First-principles data

Q: What does LDA give for a (1 1 0)-oriented chalcopyrite AgInSe2 surface (I-42d) (4.3 Å film)?
A: The electron affinity is 4.19 eV.

Q: What does r²SCAN give for a neutral Pb vacancy (next to 4 Se and 2 Te) in Pb2SeTe (P4mm) (32-atom cell, from the pure elements)?
A: The E_form is 2.46 eV.

Q: What does MACE-MPA-0+D3(BJ) (machine-learned potential) give for a (0 0 1)-oriented monoclinic ZrO2 surface (P21/c) (10.4 Å film)?
A: The surface formation energy is 1.49 J/m².
In experiments on ZrO2 (monoclinic, P21/c), the mean surface energy is 2.9 J/m² (surface enthalpy, hydrated surface, averaged over facets, calorimetry on nanoparticles).

Q: What does PBE+D4 give for a neutral vacant cadmium site (Va_Cd) in CdZnSeTe (R3m) (28-atom cell) (remark: doubtful)?
A: The cell spin magnetic moment is 0.000 Bohr magnetons.

Q: What does GGA-PBEsol give for Mo6IrCu (P4/mmm)?
A: The DOS near EF (about ±0.4 eV) is 0.842 states/eV per atom.

Q: What does optB88-vdW give for a (1 0 0)-oriented Ga2AlSbAs2 surface (I-4m2) (4.1 Å film)?
A: The ionisation energy is 5.02 eV.

Task: estimate the PBE+D4 result for the (11-20) surface of SrAl2Si2 (P-3m1) (4.2 Å film).
Answer: ionisation energy 4.07 eV

Task: estimate the LDA result for a (1 1 0)-oriented CoNiAl2 surface (P4/mmm) (4.1 Å film).
Answer: DOS near EF (about ±0.2 eV) 0.797 states/eV per atom and maximum atom-resolved spin moment 0.000 Bohr magnetons